First-principles data

Crystal  Space group  System  Functional  Magnetic moment [μB per atom]
AmI₂ (americium iodide)  P2₁/c  -  BLYP+U  2.33
intermetallic MnPtCu₂  P4/mmm  2.5 GPa  BEEF-vdW  1.15